Simulation summary

We ran r2SCAN on OsAl (Pm-3m, No. 221) (remark: not checked against measurements) and found that its bulk ballistic conductance per unit area along [10-1] at 300 K is 1.36 ×10¹⁵ S/m².